## clean Si(001)-2×1, strained by +3.0% in its plane, reaction PH3(g) → PH2* + H* (dissociative adsorption) at the two atoms of one dimer (bare Si and bare Si), 2.51 nm² cell
r2SCAN+rVV10 results
remark: this method missed its lab check on barriers
surface reaction barrier from the adsorbed reactant, E_act: 0.65 eV
transition-state energy relative to the separated reactants: -0.64 eV
reverse activation barrier Ea(rev): 1.81 eV

## low-cristobalite SiO2(101) carrying 4.9 single silanol (≡Si–OH) sites per nm², etch step (*NH)SiF3 + HF(g) + H2O(g) → *NH2 + H2O(g) + SiF4(g) (HF breaking the last Si-N back bond, with H2O as the proton's relay), periodic slab with a lateral area of 1.63 nm²
RPBE//r2SCAN+rVV10 results
remark: r2SCAN+rVV10 missed its lab check on barriers; a lower path may exist
E(TS) − E(adsorbed reactants): 1.09 eV
transition-state energy relative to the separated reactants: 0.32 eV
back-reaction barrier from an intermediate: 1.16 eV
effective activation energy Ea,eff (largest rise from any state to any subsequent state, desorption included): 1.09 eV

## Si0.5Ge0.5(100)-(2×1), with one Cl on each dimer atom, etch step (*Si)SiCl3 → *SiCl + SiCl2(g) (SiCl2 leaving; once the site has reacted with 2 HCl), lateral cell area of 1.22 nm²
r2SCAN+rVV10 results
remark: this method missed its lab check on barriers; includes the strain of a crowded layer; one random arrangement of the alloy
ΔE‡: 1.64 eV
energy barrier of the back reaction from the adsorbed products: 0.52 eV